Si dangling bond, Si_3 backbonds, near the SiO<sub>2</sub>/Si<sub>0.75</sub>Ge<sub>0.25</sub>(001) interface with Si<sub>0.75</sub>Ge<sub>0.25</sub> pseudomorphic to Si, 0.8 Å into the Si0.75Ge0.25 from interface 2, total charge 0, reaction: Si-H → bare Si + H on a nearby anion / r2SCAN + transition-state theory with a kT/h prefactor (remark: one path at one site in one model; the same calculation in HSE06 missed its lab check) / log10 of the ZPE-corrected forward rate constant in s⁻¹ at 125 °C: -21.9 / log10 of the ZPE-corrected forward rate constant in s⁻¹ at 400 °C: -7.5
near-interface Si dangling-bond defect (two Ge neighbors, one O neighbor) in HfO<sub>2</sub>/SiO<sub>2</sub>/strained Si<sub>0.75</sub>Ge<sub>0.25</sub>(001) (lattice-matched in plane to Si), 0.4 Å into the Si0.75Ge0.25 from interface 4, the lower (001) face of Si0.75Ge0.25 against SiO2, total charge 0, reaction: Si-H + H2O → Si-OH + H2 / RPBE + transition-state theory with a kT/h prefactor (remark: one path at one site in one model; not checked against measurements) / log10 of the ZPE-corrected forward rate constant in s⁻¹ at 125 °C: -14.1 / log10 of the ZPE-corrected forward rate constant in s⁻¹ at 400 °C: -2.8
regular Si-N bond near the interface of Si2N2O on Si(001), 2.2 Å into the amorphous Si2N2O from interface 1, total charge 0, reaction: Si-N + HF → Si-F + H-N / RPBE + transition-state theory with a kT/h prefactor (remark: one path at one site in one model; the bonds that change differ from those named; may include a change elsewhere in the stack; more than one step, with one saddle converged; not checked against measurements) / log10 of the ZPE-corrected forward rate constant in s⁻¹ at 125 °C: 5.5 / log10 of the ZPE-corrected forward rate constant in s⁻¹ at 400 °C: 8.8 / zero-point-corrected log10 of the reverse reaction rate in s⁻¹ at 125 °C: -13.8 / zero-point-corrected log10 of the reverse reaction rate in s⁻¹ at 400 °C: -2.6
silicon dangling bond with two Si neighbors and one O neighbor, near the interface between Si(001) and HfSiO<sub>4</sub>, 0.6 Å into the Si from interface 2, the lower (001) face of Si against HfSiO4, total charge 0, reaction: Si• + H2 → Si-H + H / r2SCAN+rVV10 + transition-state theory with a kT/h prefactor (remark: one path at one site in one model; the released atom ends up bonded, not free; the same calculation in HSE06 missed its lab check) / log10 of the ZPE-corrected forward rate constant in s⁻¹ at 125 °C: 5.0 / log10 of the ZPE-corrected forward rate constant in s⁻¹ at 400 °C: 8.5 / zero-point-corrected log10 of the reverse reaction rate in s⁻¹ at 125 °C: 1.2 / zero-point-corrected log10 of the reverse reaction rate in s⁻¹ at 400 °C: 6.2
unsaturated bond on a C atom bonded to three Si atoms, close to the interface of SiO<sub>2</sub> on 4H-SiC(11-20), 0.8 Å into the 4H-SiC from interface 1, total charge 0, reaction: C• + H2 → C-H + H / r2SCAN + transition-state theory with a kT/h prefactor (remark: one path at one site in one model; the same calculation in HSE06 missed its lab check) / log10 of the ZPE-corrected forward rate constant in s⁻¹ at 125 °C: 10.0 / log10 of the ZPE-corrected forward rate constant in s⁻¹ at 400 °C: 11.4 / zero-point-corrected log10 of the reverse reaction rate in s⁻¹ at 125 °C: 9.2 / zero-point-corrected log10 of the reverse reaction rate in s⁻¹ at 400 °C: 10.9
near-interface oxygen vacancy in a-SiO<sub>2</sub>/a-InGaZnO<sub>4</sub>, 0.1 Å into the amorphous SiO2 from interface 2, total charge 0, reaction: the O vacancy + H2 → 2 H on its cations / RPBE + transition-state theory with a kT/h prefactor (remark: one path at one site in one model; not checked against measurements) / log10 of the ZPE-corrected forward rate constant in s⁻¹ at 125 °C: -2.2 / log10 of the ZPE-corrected forward rate constant in s⁻¹ at 400 °C: 4.2 / zero-point-corrected log10 of the reverse reaction rate in s⁻¹ at 125 °C: -11.6 / zero-point-corrected log10 of the reverse reaction rate in s⁻¹ at 400 °C: -1.3
a Ga dangling bond (backed by three N) near the interface of SiO2 on the polar faces of Al0.25Ga0.75N, 0.6 Å into the Al0.25Ga0.75N from interface 1, the metal face, (0001), of Al0.25Ga0.75N against SiO2, total charge 0, reaction: among the atoms of Ga• + HF, a step that breaks O-H and forms O-H / RPBE + transition-state theory with a kT/h prefactor (remark: one path at one site in one model; a more direct path may be much lower; more than one step, with one saddle converged; the reactants have a lower arrangement; not checked against measurements) / log10 of the ZPE-corrected forward rate constant in s⁻¹ at 125 °C: 3.2 / log10 of the ZPE-corrected forward rate constant in s⁻¹ at 400 °C: 7.4
regular Al-O bond near the interface of amorphous Al<sub>2</sub>O<sub>3</sub> on bixbyite In<sub>2</sub>O<sub>3</sub>(001), 0.4 Å into the amorphous Al2O3 from interface 1, total charge 0, reaction: Al-O + H2 → Al-H + H-O / HISS + transition-state theory with a kT/h prefactor (remark: one path at one site in one model; the bonds that change differ from those named; not checked against measurements) / log10 of the ZPE-corrected forward rate constant in s⁻¹ at 125 °C: -4.1 / log10 of the ZPE-corrected forward rate constant in s⁻¹ at 400 °C: 3.1
unsaturated bond on a Si atom bonded to three N atoms, close to the interface of Si<sub>3</sub>N<sub>4</sub> on the polar faces of Al<sub>0.25</sub>Ga<sub>0.75</sub>N, 5.1 Å into the amorphous Si3N4 from interface 2, the N face, (000-1), of Al0.25Ga0.75N against Si3N4, total charge 0, reaction: Si-H + HF → Si-F + H2 / r2SCAN + transition-state theory with a kT/h prefactor (remark: one path at one site in one model; not checked against measurements) / log10 of the ZPE-corrected forward rate constant in s⁻¹ at 125 °C: -6.7 / log10 of the ZPE-corrected forward rate constant in s⁻¹ at 400 °C: 1.5 / zero-point-corrected log10 of the reverse reaction rate in s⁻¹ at 125 °C: 5.1 / zero-point-corrected log10 of the reverse reaction rate in s⁻¹ at 400 °C: 8.5
N vacancy in the near-interface region of Si<sub>3</sub>N<sub>4</sub> on polar-face GaN, 6.0 Å into the GaN from interface 2, the N face, (000-1), of GaN against Si3N4, total charge +2, reaction: H in the N vacancy → the vacancy + H on a nearby anion / r2SCAN + transition-state theory with a kT/h prefactor (remark: one path at one site in one model; not checked against measurements) / log10 of the ZPE-corrected forward rate constant in s⁻¹ at 125 °C: -16.2 / log10 of the ZPE-corrected forward rate constant in s⁻¹ at 400 °C: -4.1
O vacancy close to the Si(001)/SiO<sub>2</sub> interface, 0.0 Å into the Si from interface 1, total charge 0, reaction: Si-Si + HF → Si-F + H-Si / HSE06 + transition-state theory with a kT/h prefactor (remark: one path at one site in one model; an end point may not be fully relaxed; more than one step, with one saddle converged; the reactants have a lower arrangement; not checked against measurements) / log10 of the ZPE-corrected forward rate constant in s⁻¹ at 125 °C: -4.7 / log10 of the ZPE-corrected forward rate constant in s⁻¹ at 400 °C: 2.7
near-interface N dangling bond with three Ga back bonds for SiO<sub>2</sub> on polar-oriented GaN, 0.8 Å into the GaN from interface 2, the N face, (000-1), of GaN against SiO2, total charge 0, reaction: N• + H2 → N-H + H / r2SCAN + transition-state theory with a kT/h prefactor (remark: one path at one site in one model; a higher saddle may be missing; not checked against measurements) / log10 of the ZPE-corrected forward rate constant in s⁻¹ at 125 °C: 4.3 / log10 of the ZPE-corrected forward rate constant in s⁻¹ at 400 °C: 8.0 / zero-point-corrected log10 of the reverse reaction rate in s⁻¹ at 125 °C: 0.6 / zero-point-corrected log10 of the reverse reaction rate in s⁻¹ at 400 °C: 5.8
an N dangling bond (backed by two Ga and one Al) near the interface of Al2O3 on Al0.25Ga0.75N(0001), 1.1 Å into the Al0.25Ga0.75N from interface 2, the N face, (000-1), of Al0.25Ga0.75N against Al2O3, total charge 0, reaction: N-H + H′2 → N-H′ + HH′ / r2SCAN + transition-state theory with a kT/h prefactor (remark: one path at one site in one model; not checked against measurements) / log10 of the ZPE-corrected forward rate constant in s⁻¹ at 125 °C: -18.6 / log10 of the ZPE-corrected forward rate constant in s⁻¹ at 400 °C: -5.5 / zero-point-corrected log10 of the reverse reaction rate in s⁻¹ at 125 °C: -18.6 / zero-point-corrected log10 of the reverse reaction rate in s⁻¹ at 400 °C: -5.5
near-interface oxygen vacancy in a-HfO<sub>2</sub>/a-Al<sub>2</sub>O<sub>3</sub>, 5.0 Å into the amorphous Al2O3 from interface 1, total charge 0, reaction: the O vacancy + H2 → 2 H on its cations / r2SCAN + transition-state theory with a kT/h prefactor (remark: one path at one site in one model; may include a change elsewhere in the stack; not checked against measurements) / log10 of the ZPE-corrected forward rate constant in s⁻¹ at 125 °C: 7.3 / log10 of the ZPE-corrected forward rate constant in s⁻¹ at 400 °C: 9.8 / zero-point-corrected log10 of the reverse reaction rate in s⁻¹ at 125 °C: -31.5 / zero-point-corrected log10 of the reverse reaction rate in s⁻¹ at 400 °C: -13.2
threefold-coordinated Si atom with one dangling bond and three O neighbours, near the interface between SiO<sub>2</sub> and Si<sub>0.5</sub>Ge<sub>0.5</sub>(001) strained to the Si lattice, 3.6 Å into the amorphous SiO2 from interface 2, total charge 0, reaction: Si• + HF → Si-F + H / RPBE + transition-state theory with a kT/h prefactor (remark: one path at one site in one model; the released atom ends up bonded, not free; more than one step, with one saddle converged; not checked against measurements) / log10 of the ZPE-corrected forward rate constant in s⁻¹ at 125 °C: 3.6 / log10 of the ZPE-corrected forward rate constant in s⁻¹ at 400 °C: 7.6
O vacancy close to the Si(001)/HfO<sub>2</sub> interface, 1.1 Å into the amorphous HfO2 from interface 1, the upper (001) face of Si against HfO2, total charge +1, reaction: H in the O vacancy → the vacancy + H on a nearby anion / r2SCAN + transition-state theory with a kT/h prefactor (remark: one path at one site in one model; not checked against measurements) / log10 of the ZPE-corrected forward rate constant in s⁻¹ at 125 °C: -5.4 / log10 of the ZPE-corrected forward rate constant in s⁻¹ at 400 °C: 2.3